Simulation summary

crystal	symmetry	case	theory	remark	result
reaction Ru(EtCp)2* → Ru(cyclo[C(CH2CH3)CCHCHCH])(EtCp)* + H* on Ru(10-15) precovered with 11.8 H per nm²	-	1.69 nm² cell	harmonic transition-state theory on optB88-vdW//rev-vdW-DF2	the same calculation in rev-vdW-DF2 missed its lab check on clean surfaces' barriers; may be too fast, as any rise to the separated fragments isn't counted	log10 γ (reaction probability per gas-phase collision with the surface, no blocking by the layer, 300 °C) -0.1
bare NiSi(010), in the setting Pnma, whose b is the shortest axis	-	surface Si atom (bonded to 4 Ni and Si, and to N of the adsorbate; 0.1 Å above the adsorbate-free surface's top heavy atom; one of 2 alike) beside intact adsorbed Hf(NMe2)4, coverage 0.44 per nm²	r2SCAN+rVV10	the thin slab distorts; the surface is metastable, as it has a lower form; partly dissociated, with a bond stretched by over 18%	smallest bond length d(Si–Ni) 2.27 Å; maximum Si–Ni bond length 2.41 Å; interatomic distance between bonded Si atoms 2.48 Å; bond length between surface Si and adsorbate N 1.86 Å
cubic Y2O3	Ia-3, No. 206	O self-interstitial complexed with Hf incorporated on the Y sublattice, charge 0, spin 1/2, on the Y site with 6 O at a mean 2.28 Å, about C1 symmetry, nucleus: O with 4 Y at 2.23 to 2.32 Å, 2.82 Å from the atom with the most spin	PBEsol on HSE06 geometries	this charge is never the stable one	¹⁷O isotropic hyperfine coupling constant -4.13 MHz; ¹⁷O anisotropic hfi parameter (A∥ − a)/2 -6.22 MHz; electric quadrupole interaction constant eQV_zz/h of O-17 -0.68 MHz; spin density integrated over the atom's Voronoi cell 0.039 electrons
van der Waals stack of 5 MoSe2 sheets in the order AbA, BcB, AbA, CaC, AbA	-	sites lettered from the bottom, anions in capitals	r2SCAN+rVV10	-	lattice constant (fixed at the monolayer value) 3.302 Å; potential step ΔV (upper minus lower vacuum) 1.3 mV; perpendicular 2D polarization P⊥ (positive from bottom to top) 0.012 pC/m